Calculated properties

- thermal ALD of W on W(110) from W(CH3)6, then NH3, then H2, doses: 10 Pa for 2 s then 100 Pa for 10 s then 100 Pa for 10 s, with 5 s purges: a mean-field microkinetic model on RPBE//rev-vdW-DF2 (worse than guessing on published processes) (remark: this model missed its lab check; the model has no sink for the precursor's carbon, so any that stays limits growth; saturation is unsure, as dense layers rebuild the surface; no growth of W; that may be false, as this functional puts deposition too far uphill) net GPC (W, 100 °C) 0.00 atoms/nm², net GPC (W, 200 °C) 0.00 atoms/nm², net GPC (W, 300 °C) 0.00 atoms/nm², net GPC (W, 400 °C) 0.00 atoms/nm²